Formula	Space group	Theory	Result
C<sub>16</sub>H<sub>14</sub>N<sub>4</sub>O<sub>2</sub>	P-1	r2SCAN+rVV10	calculated E<sub>g</sub> 1.27 eV
Ca<sub>3</sub>Al<sub>4</sub>Sn<sub>2</sub> intermetallic	P-62m	r2SCAN	modulus of rigidity (G) 31.6 GPa; Young's modulus 79.1 GPa; Poisson coefficient 0.25; calculated density 3.61 g/cm^3; bulk modulus under hydrostatic loading 52.8 GPa; universal anisotropy index A^U 0.13
LaMgGe2	I41/amd	r2SCAN	DOS at E<sub>F</sub> 0.23 per eV per atom
calcium cerium neptunium nitride Ca<sub>3</sub>CeNp<sub>2</sub>N<sub>6</sub>	C2/m	r2SCAN	E<sub>hull</sub> 7 meV per atom; cohesive energy (E<sub>coh</sub>) 5.49 eV per atom; calculated density 7.34 g/cm^3; formation energy with SOC -1.525 eV per atom